Calculated properties

r²SCAN+rVV10//rev-vdW-DF2 predicts that N₂H₄ on the dmpd-covered Ru(101̄5) surface (1.2 dmpd nm⁻²) (1.69 nm² cell, dmpd: 2,4-dimethylpentadienyl) (remark: the same calculation in rev-vdW-DF2 missed its lab check on clean surfaces; the clean surface's cell may differ in width) has an E_ads − E_ads(clean surface), positive if weaker of 0.48 eV.
HSE06 (relaxed in HSE06) predicts that Cl at an interstitial site in amorphous In-Ga oxide (In:Ga = 1:2 at. ratio) (site where the -1 charge state is a chloride anion, Cl coordinated to one Ga at 2.62 Å and two In at 2.81 and 2.83 Å, E_F at the conduction band edge, with respect to 1/2 Cl₂) (remark: a learned potential made the glass; not checked against measurements; one site in one model) has a formation energy at charge -1 of -0.71 eV.
ωB97M-V//r²SCAN+rVV10 gives ethyl mercaptan (C2H5SH) on a bare (110)-oriented InAs substrate (non-dissociative adsorption, θ = 0.64 nm⁻²) (remark: the same calculation in r2SCAN+rVV10 missed its lab check) a binding energy to the surface (negative if bound) of -0.99 eV.
r²SCAN+rVV10 gives the ligand transfer O* + SOCl2 → O-SOCl* + Cl*, which hands Cl to a top Ni atom (originally bonded to 5 O) on NiO(100) at zero adsorbate coverage (1.38 nm² surface cell) (remark: a surface atom is also pulled from its site; the saddle covers only a later part of the step; the saddle may be that of another motion) a zero-point energy correction to the activation barrier, relative to the adsorbed state of 0.00 eV.
harmonic transition-state theory on r²SCAN+rVV10//rev-vdW-DF2 predicts that the reaction CH3NCH* → CH3NC* + H* on Ni(111) (remark: the same calculation in rev-vdW-DF2 missed its lab check on barriers) has a decadic logarithm of the forward rate coefficient in s⁻¹ at 200 °C of 7.0, a decadic logarithm of the forward rate coefficient in s⁻¹ at 300 °C of 8.2, a decadic logarithm of the forward rate coefficient in s⁻¹ at 400 °C of 9.1 and a base-10 logarithm of the per-site reverse rate constant in s⁻¹ at 300 °C and unit coverages of 5.1.
r²SCAN+rVV10 gives the etch step (*O)SiF3 + ClF3(g) → *OClF2 + SiF4(g) (ClF3 breaking the last Si-O back bond; once the site has reacted with 2 HF) on α-cristobalite SiO2(101) with 4.9 single silanols per nm² (1.63 nm² cell) (remark: the saddle covers only a later part of the step; charges from the smooth valence density) a QTAIM charge of the reacting Si atom in the transition state of 3.31 e, a QTAIM charge of the reacting O atom in the transition state of -1.39 e, a QTAIM charge of the reacting Cl atom in the transition state of 1.27 e and a QTAIM charge of the reacting F atom in the transition state of -0.76 e.
r²SCAN + one-dimensional multiphonon theory with HSE06 coupling predicts that the vacancy-La pair (Va_O–La_Zr) in HfZrO₄ (hafnium zirconium oxide) (Pc, no. 7) (O site, CN = 1 Hf + 2 Zr, ⟨d⟩ = 2.11 Å, M = 1 μB (q = 0) and 0 μB (q = -1)) (remark: such values missed their lab check badly, and real capture can be far faster) has a direct multiphonon electron capture cross-section at 300 K, charge state 0 of 2.8e-15 cm².
LC-ωPBE-D3(BJ)/SMD//B3LYP-D4 predicts that the aqueous WO₂(OH)-OWO₂OH + H₃PO₄ reaction (W–O cleavage, WO₃ cluster model) (2 additional explicit water molecules, 1 M etchant, pathway in which the metal first binds the incoming group) (remark: this method missed its lab check; includes the metal's uptake of water; the metal may hold too few waters; forms with a further bridge, which can be much lower, were left out) has a free energy of the pre-reaction complex with respect to the isolated reactants at 25 °C of -33.2 kJ/mol, a Gibbs free energy of the first transition state (W-O bond formation) relative to the separated reactants at 25 °C of -31.7 kJ/mol, a relative Gibbs energy ΔG of the intermediate (bond uncleaved, incoming non-water group bound to the metal, 25 °C, separated reactants as zero) of -42.5 kJ/mol, a Gibbs energy at 25 °C of the second transition state, where the tungsten–oxygen bond breaks, referenced to infinitely separated reactants of -7.0 kJ/mol and a G(product complex) − G(separated reactants) at 25 °C of -24.5 kJ/mol.
DD-PBE0 on HSE06 geometries gives C on O's site next to Ta on Zr's site in monoclinic ZrO2 (P21/c) (charge 0, spin 1/2, on the O site with 4 Zr at a mean 2.21 Å, about C1 symmetry, nucleus: Zr with 6 O at 2.04 to 2.29 Å and 1 C at 2.35 Å, 2.35 Å from the atom with the most spin) (remark: not checked against measurements; this charge is never the stable one) a quadrupolar coupling constant of ⁹¹Zr of -20.3 MHz.
transition-state theory on rev-vdW-DF2//r²SCAN+rVV10 predicts that the reaction O-H* + SiH3(NiPr2) → O-SiH3* + HNiPr2 (first ligand exchange) on GaN(0001) with every top Ga atom capped, three in four by OH and one in four by H₂O (1.05 nm² surface cell) (remark: r2SCAN+rVV10 missed its lab check on barriers; other bonds change too; the polar slab has an unscreened field) has a decadic logarithm of the kinetic constant in 1/s for an intermediate crossing the barrier at 100 °C of 8.1, a decadic logarithm of the kinetic constant in 1/s for an intermediate crossing the barrier at 200 °C of 9.0, a decadic logarithm of the kinetic constant in 1/s for an intermediate crossing the barrier at 300 °C of 9.6 and a decadic logarithm of the kinetic constant in 1/s for an intermediate crossing the barrier at 400 °C of 10.0.
r2SCAN meta-GGA predicts that an O atom (bonded to 3 In and 1 Zn; 3.61 Å from the defect) at interstitial H (charge +1; as a hydroxyl; nearest metals In at 2.6 Å, In at 2.6 Å, Zn at 2.7 Å, In at 2.8 Å and In at 3.3 Å) in non-crystalline In–Ga–Zn oxide with [In]:[Ga]:[Zn] = 10:1:1 (remark: not checked against measurements; a learned potential made the glass; without the cell's charged background, about 0.2 eV higher per unit of positive charge; with the core hole its sign may differ) has an initial-state O 1s core-level shift (CLS) from the mean O binding energy in the defect-free film of -0.02 eV and a defect-induced initial-state shift in the O 1s binding energy of the same atom of -0.07 eV.
r2SCAN meta-GGA predicts that Br in an interstitial position (Brᵢ) in OsAl intermetallic (Pm3̄m, no. 221) (lowest-energy site, Br coordinated by 2 Al and 4 Os) has a shortest bromine-aluminum distance of 2.20 Å, a shortest bromine-osmium distance of 2.36 Å and a separation of the bromine atom from the closest ideal Br-neighboring aluminum lattice site of 1.50 Å.